formula, system, functional, remark, ionisation constant pKa at 25 °C
loss of H⁺ and H2O from the neutral complex [Sr(C6H6O7)(H2O)6] to form [Sr(C6H5O7)(H2O)5]⁻ in water, "ligand, in any protonation state: citrate", LC-ωPBE-D3(BJ)/SMD//B3LYP-D4 with no outer waters and a literature proton hydration energy, the same calculation in ωB97M-V/SMD missed its lab check; the method's mean absolute error on like measurements is 4.1 log units, 5.6
reaction [Ce(HO2)(H2O)7]³⁺ ⇌ [Ce(O2)(H2O)7]²⁺ + H⁺ in aqueous solution, "ligand, in any protonation state: peroxide", PBE0-D3(BJ)/SMD//B3LYP-D4 with 12 explicit outer waters, the same calculation in ωB97M-V/SMD missed its lab check; the method's mean absolute error on like measurements is 2.2 log units, -3.0
reaction [Ru(C3H4N2)2(H2O)4]³⁺ ⇌ [Ru(C3H4N2)2(OH)(H2O)3]²⁺ + H⁺ in aqueous solution, "ligand, in any protonation state: pyrazole", ωB97M-V/C-PCM//B3LYP-D4 with no outer waters and a literature proton hydration energy, the same calculation in ωB97M-V/SMD missed its lab check, -13.6
ionization equilibrium [Mg(NO3)(H2O)5]⁺ ⇌ H⁺ + [Mg(NO3)(OH)(H2O)4] in aqueous media, "ligand, in any protonation state: nitrate", PBE0-D3(BJ)/SMD//B3LYP-D4 with 12 explicit outer waters, the same calculation in ωB97M-V/SMD missed its lab check; the method's mean absolute error on like measurements is 2.2 log units, 6.3